Simulation summary

- tetragonal GeO4Sn in I-4m2: r2SCAN lowest optical phonon at the zone centre (negative if imaginary) 151.1 cm⁻¹
- trigonal BIn2OZr4 in P-3m1: PBEsol resistivity at 300 K 47.3 μΩ cm